{"formula": "Zr3STe5", "sg": "P3m1", "xc": "LDA", "density of electronic states g(E) within roughly 0.2 eV on either side of the Fermi level [states/eV per atom]": 0.306}
{"formula": "SnReS4", "sg": "P3m1", "xc": "rev-vdW-DF2", "density of electronic states g(E) within roughly 0.2 eV on either side of the Fermi level [states/eV per atom]": 0.435, "spin polarisation near the Fermi level [%]": 71.73, "maximum spin magnetic moment on a single atom [μ_B]": 0.769}
{"formula": "Mo3Ag", "sg": "Cmmm", "xc": "PW91", "density of electronic states g(E) within roughly 0.2 eV on either side of the Fermi level [states/eV per atom]": 0.691, "⟨v_F⟩ [10⁵ m/s]": 5.633}
{"formula": "CrTiHfN3", "sg": "I4mm", "case": "+4.5% shear strain between [110] and [001]", "xc": "PBEsol", "density of electronic states g(E) within roughly 0.2 eV on either side of the Fermi level [states/eV per atom]": 0.356, "spin polarisation near the Fermi level [%]": -7.19, "maximum spin magnetic moment on a single atom [μ_B]": 2.131, "energy difference ΔE with respect to the unstrained lattice [meV/atom]": 7.338, "shear stress τ [GPa]": 5.261}
{"formula": "BaSb2", "sg": "P6/mmm", "xc": "PBE", "density of electronic states g(E) within roughly 0.2 eV on either side of the Fermi level [states/eV per atom]": 0.563, "⟨v_F⟩ [10⁵ m/s]": 5.077}
{"formula": "TaNi2", "sg": "I4/mmm", "xc": "r²SCAN", "density of electronic states g(E) within roughly 0.2 eV on either side of the Fermi level [states/eV per atom]": 0.400, "⟨v_F⟩ [10⁵ m/s]": 4.447}
{"formula": "B20 manganese monosilicide", "sg": "P2_13", "case": "-1.6% axial strain in the [111] direction", "xc": "LDA", "remark": "doubtful", "density of electronic states g(E) within roughly 0.2 eV on either side of the Fermi level [states/eV per atom]": 0.976}
{"formula": "ReWS4", "case": "free-standing 2D crystal, uniaxial ε = +2% along the shortest lattice translation", "xc": "PBEsol", "density of electronic states g(E) within roughly 0.2 eV on either side of the Fermi level [states/eV per atom]": 0.566, "energy difference ΔE with respect to the unstrained lattice [meV/atom]": 3.020, "uniaxial stress (tension positive) [N/m]": 1.479}
{"formula": "NiPdGe2", "sg": "Pmn2_1", "case": "(001) plane strained biaxially by +2.4%", "xc": "PBEsol", "density of electronic states g(E) within roughly 0.2 eV on either side of the Fermi level [states/eV per atom]": 0.288, "energy difference ΔE with respect to the unstrained lattice [meV/atom]": 9.523, "avg. in-plane stress (+ = tension) [GPa]": 4.007}
{"formula": "Pt2SnTe6", "sg": "P-3m1", "case": "-0.8% axial strain in the [0001] direction", "xc": "optB88-vdW", "density of electronic states g(E) within roughly 0.2 eV on either side of the Fermi level [states/eV per atom]": 0.478, "energy difference ΔE with respect to the unstrained lattice [meV/atom]": 0.194, "stress along the uniaxial loading direction (positive for tension) [GPa]": -0.259}
{"formula": "RePdTe4", "sg": "P-3m1", "xc": "LDA", "density of electronic states g(E) within roughly 0.2 eV on either side of the Fermi level [states/eV per atom]": 0.900}
{"formula": "Ni4Pd2PtMn", "sg": "P4mm", "xc": "PBEsol", "density of electronic states g(E) within roughly 0.2 eV on either side of the Fermi level [states/eV per atom]": 1.458, "spin polarisation near the Fermi level [%]": -29.98, "maximum spin magnetic moment on a single atom [μ_B]": 3.300}